Calculated properties

## MgIn8Sn2 in C2/m
r²SCAN results
real part of the dielectric function at 633 nm: -27
imaginary part of the dielectric constant at a wavelength of 633 nm: 27

## CaAu3InAl in C2/c
r²SCAN results
real part of the dielectric function at 633 nm: -16
imaginary part of the dielectric constant at a wavelength of 633 nm: 19